When the full 60° dislocation in cubic gallium antimonide (GaSb) (F-43m, cubic) (Burgers vector 1/2⟨110⟩, line along ⟨110⟩, glide plane (111), core structure: Ga core: glide set, with a 5/7 ring and a single period; Sb core: glide set, with a 5/7 ring and its core atoms paired along the line, dipole array with cores 21 Å apart) is calculated with r2SCAN (remark: not checked against measurements), the smallest bond angle (at the Ga core) is 92 degrees, the largest bond angle (at the Ga core) is 143 degrees, the lowest change in an atom's Voronoi volume from the bulk (at the Ga core) is -6.8 % and the highest change in an atom's Voronoi volume from the bulk (at the Ga core) is 13.6 %. When the 90° Shockley partial in BAs (F-43m) (Burgers vector 1/6⟨112⟩, line along ⟨110⟩, glide plane (111), core structure: glide set, with the single-period reconstruction, dipole array with cores 16 Å apart) is calculated with r2SCAN (remark: not checked against measurements; the cell has little or no gap, so it may not be converged), the smallest bond angle (at the As core) is 84 degrees and the largest bond angle (at the As core) is 143 degrees. We ran r2SCAN on the threading edge dislocation (TED) in hexagonal indium nitride (InN) (P63mc, hexagonal) (Burgers vector b = 1/3⟨11-20⟩, ξ ∥ [0001], glide plane (1-100), most stable core structure found, periodic dipole array, core–core distance 19 Å) (remark: not checked against measurements) and found that its smallest bond angle (at the core) is 84 degrees, its largest bond angle (at the core) is 143 degrees, its lowest change in an atom's Voronoi volume from the bulk (at the core) is -15.4 % and its highest change in an atom's Voronoi volume from the bulk (at the core) is 18.4 %. We ran r2SCAN on the 90° Shockley partial in GaP (F-43m) (Burgers vector 1/6⟨112⟩, line along ⟨110⟩, glide plane (111), core structure: glide set, with the double-period reconstruction, dipole array with cores 19 Å apart) (remark: not checked against measurements) and found that its smallest bond angle (at the Ga core) is 93 degrees, its largest bond angle (at the Ga core) is 137 degrees, its lowest change in an atom's Voronoi volume from the bulk (at the Ga core) is -5.1 % and its highest change in an atom's Voronoi volume from the bulk (at the Ga core) is 8.3 %. We ran r2SCAN on the 90° partial dislocation of Shockley type in cubic gallium arsenide (GaAs) (F-43m, cubic) (Burgers vector 1/6⟨112⟩, line along ⟨110⟩, glide plane (111), core structure: glide set, with the single-period reconstruction, dipole array with cores 20 Å apart) (remark: not checked against measurements; the cell has little or no gap, so it may not be converged) and found that its smallest bond angle (at the Ga core) is 97 degrees and its largest bond angle (at the Ga core) is 135 degrees. When the 30° Shockley partial in ZnTe (F-43m) (Burgers vector 1/6⟨112⟩, line along ⟨110⟩, glide plane (111), core structure: glide set, unreconstructed, dipole array with cores 20 Å apart) is calculated with r2SCAN (remark: not checked against measurements), the smallest bond angle (at the Zn core) is 94 degrees, the largest bond angle (at the Zn core) is 125 degrees, the lowest change in an atom's Voronoi volume from the bulk (at the Zn core) is -2.4 % and the highest change in an atom's Voronoi volume from the bulk (at the Zn core) is 15.0 %. When the Frank partial of vacancy type in CdTe (F-43m) (Burgers vector 1/3⟨111⟩, line along ⟨110⟩, fault plane (111), lowest core structure found, dipole array with cores 22 Å apart) is calculated with r2SCAN (remark: not checked against measurements), the smallest bond angle (at the Te core) is 77 degrees, the largest bond angle (at the Te core) is 152 degrees, the lowest change in an atom's Voronoi volume from the bulk (at the Te core) is -6.1 % and the highest change in an atom's Voronoi volume from the bulk (at the Te core) is 20.3 %. When the full 60° dislocation in cubic germanium (Ge) (Fd-3m, cubic) (Burgers vector 1/2⟨110⟩, line along ⟨110⟩, glide plane (111), core structure: glide set, with a 5/7 ring and its core atoms paired along the line, dipole array with cores 20 Å apart) is calculated with r2SCAN (remark: not checked against measurements; the cell has little or no gap, so it may not be converged), the smallest bond angle (at the core) is 92 degrees and the largest bond angle (at the core) is 139 degrees. We ran r2SCAN on the threading dislocation with b = 1/3⟨11-23⟩ (mixed type) in hexagonal zinc oxide (ZnO) (P63mc, hexagonal) (Burgers vector 1/3⟨11-23⟩, line along [0001], glide plane (1-100), core structure: 5/7 ring, dipole array with cores 18 Å apart) (remark: not checked against measurements) and found that its smallest bond angle (at the core) is 82 degrees, its largest bond angle (at the core) is 139 degrees, its lowest change in an atom's Voronoi volume from the bulk (at the core) is -9.9 % and its highest change in an atom's Voronoi volume from the bulk (at the core) is 7.9 %.